- Se in Pm-3m, no. 221, (111) slab, film 12.9 angstroms in thickness: LDA surface energy σ 0.57 J m-2; vs experiment: Se (P3121): mean surface energy 0.291 J/m² (sessile drop)
- Fe5Pt2PdNi2 in Pmmm, (110) surface, 4.3 Å film: HSE06 (remark: doubtful: it includes the strain energy of another functional's geometry) surface energy σ 1.77 J m-2
- FeSO4 in Pmn21, no. 31, (100) slab, film 5.9 angstroms in thickness: r2SCAN (remark: not the ground state) surface energy σ 0.46 J m-2
- Na4InBr5 in I4/m, no. 87, (110) slab, film 13.5 angstroms in thickness: r2SCAN surface energy σ 0.26 J m-2
- Ba2GeBi2 in C2/m, no. 12, (010) slab, film 9.2 angstroms in thickness: HSE06 (remark: doubtful: it includes the strain energy of another functional's geometry) surface energy σ 0.47 J m-2
- Zr4VN4 in I4/m, no. 87, (110) slab, film 9.8 angstroms in thickness: PET-OMat-S (machine-learned potential) surface energy σ 2.24 J m-2
- Zr2Sn in I4/mcm, no. 140, (101) slab, film 10.9 angstroms in thickness: HSE06 (remark: doubtful: it includes the strain energy of another functional's geometry) surface energy σ 1.62 J m-2
- ZrMn2B2 in I4/mmm, no. 139, (100) slab, film 10.1 angstroms in thickness: HSE06 (remark: doubtful: it includes the strain energy of another functional's geometry) surface energy σ 1.85 J m-2